Computed values

When a (0 1 0) slab of AlNiPt2Co2 (C2/m) (thickness t = 5.5 Å) is calculated with HSE (remark: doubtful: the cells may be in different spin or electronic states, so their differences needn't come from the stated change), the net spin moment is 0.88 μB per atom. In experiments on Fe3Ge (Ni3Sn type (D019), P63/mmc), the saturation moment per atom is 1.65 μB (extrapolated to 0 K). When Fe3Ge (Cmcm) is calculated with GGA-PBEsol, the net spin moment is 1.55 μB per atom. We ran GGA-PBEsol on a (1 1 0) slab of Co4NbTi5 (P4/mmm) (thickness t = 8.3 Å) and found that its net spin moment is 0.03 μB per atom. We ran HSE on the (100) surface of ScMnSi (P4/nmm) (7.5 Å film) and found that its net spin moment is 1.01 μB per atom. We ran r²SCAN+SOC on a (1 0 0) slab of InNiCoSb (P2_1) (thickness t = 4.9 Å) and found that its net spin moment is 0.48 μB per atom. We ran optB88-vdW+SOC on NiCu2Co2 (C2/m) and found that its net spin moment is 0.73 μB per atom. When FeSnMgF6 (C2) is calculated with r²SCAN, the net spin moment is 0.44 μB per atom. We ran GGA-PBEsol on a (001)-cut slab of Sn6Fe4Y (ca. 9 Å thick, in the ordered crystal's own setting, outermost Sn sites occupied by Ge) and found that its net spin moment is 0.56 μB per atom. When a (1 0 0) slab of RuPrGe (P4/nmm) (thickness t = 4.2 Å) is calculated with GGA-PBEsol, the net spin moment is 0.60 μB per atom. When a (0 1 0) slab of Fe2Ti4As3 (Amm2) (thickness t = 11.1 Å) is calculated with r²SCAN (remark: doubtful), the net spin moment is 0.43 μB per atom. When RbUAuSe3 (Cmcm) is calculated with r²SCAN+SOC, the net spin moment is 0.32 μB per atom. We ran r²SCAN on Mn3LaGe2 (P6_3/mmc) and found that its net spin moment is 1.80 μB per atom. We ran HSE on a (0 0 1) slab of manganese disilicide (I4/mmm) (thickness t = 14.6 Å) and found that its net spin moment is 0.59 μB per atom. We ran LDA on a (0 0 1) slab of PtPu (Cmcm) (thickness t = 12.7 Å) and found that its net spin moment is 2.67 μB per atom. We ran HSE on NiLiNaO2 (P3m1) and found that its net spin moment is 0.40 μB per atom. When a (11-20) slab of Ni3Pd (R-3m) (thickness t = 6.4 Å) is calculated with LDA, the net spin moment is 0.61 μB per atom. We ran OFR2 on MnPdNi6 (P-6m2) and found that its net spin moment is 0.97 μB per atom. We ran r²SCAN on FeRaLiF6 (P312) and found that its net spin moment is 0.56 μB per atom. We ran HSE on a (1 0 0) slab of Ni5Mg (Cmmm) (thickness t = 10.7 Å) (remark: doubtful: the run may have ended in a false, metastable or unconverged electronic or spin state) and found that its net spin moment is 0.65 μB per atom. When a (1 0 0) slab of OsCs2Cl5Br (I4mm) (thickness t = 7.3 Å) is calculated with r²SCAN, the net spin moment is 0.22 μB per atom. When Hf2FeLiO6 (R3) is calculated with GGA-PBEsol, the net spin moment is 0.50 μB per atom. We ran HSE on a (0 0 1) slab of Pd8Fe2Sb (C2/m) (thickness t = 11.8 Å) and found that its net spin moment is 0.74 μB per atom. When Co3Al (Fm-3m) is calculated with GGA-PBEsol, the net spin moment is 0.99 μB per atom. When a (1 0 0) slab of Pd3Rh (I4/mmm) (thickness t = 7.7 Å) is calculated with HSE12s, the net spin moment is 0.74 μB per atom.